According to r2SCAN+rVV10//rev-vdW-DF2, Al(CH3) adsorbed on Al/Co-terminated CoAl(110) precovered with 14.3 Al per nm² (0.91 nm² cell) (remark: the same calculation in rev-vdW-DF2 missed its lab check on clean surfaces; the slab's lower magnetic state isn't used) has a formation energy, ΔE_form, using solid Al, CH4 gas and H2 gas as references of -0.12 eV and a change in adsorption energy relative to the clean surface (positive = weaker binding) of 0.89 eV. According to r2SCAN+rVV10, the band of the O-H stretch of weakly hydrogen-bonded OH bonded to Si (the lower in wavenumber of 2 such; one mode per cell) at the reacting site before the step Ga-O-H* + HfCl4 → Ga-O-HfCl3* + HCl (earlier: GaMe3 binds at O-H and loses Me as CH4, then H2O replaces the grafted group's Me with OH, releasing CH4 (twice)) on hydroxylated α-cristobalite SiO2(101) (single silanols, 4.9 OH/nm²) (1.6 nm² cell) (remark: such values missed their lab check in r2SCAN+rVV10) has a harmonic frequency ω of 3724 1/cm and a harmonic wavenumber after deuteration (H → D) of 2713 1/cm. At the HSE06 on r2SCAN geometries level, an O atom (bonded to 2 Ga and 1 Zn; to 3 Ga without the defect; 2.52 Å from the defect) at interstitial H (charge -1; as a hydroxyl; nearest metals Ga at 2.4 Å, Ga at 2.4 Å, Ga at 2.5 Å, In at 2.6 Å and Ga at 2.8 Å) in amorphous In-Ga-Zn-O (In:Ga:Zn = 1:4:1) (remark: such values missed their lab check; a learned potential made the glass; metals trap two of the electrons, and in HSE06 such forms are almost never as stable as charge +1; includes a lasting rearrangement of the glass) shows an electric quadrupole coupling constant C_Q of the O-17 nucleus of 4.25 MHz. At the DFT (r2SCAN) level, bismuth diffusion via vacancies in AlRh [#221] (on Rh's site, paired with a vacancy of Rh) shows a net atomic charge of Bi from Bader analysis, lowest-energy state of -0.61 e, a Bi magnetic moment in the lowest-energy configuration of 0 μ_B, a relaxation volume in the lowest-energy state of 12.7 Å3, a shortest Bi-Al distance in the lowest-energy state of 2.72 angstrom and a shortest Bi-Rh distance in the lowest-energy state of 2.89 angstrom.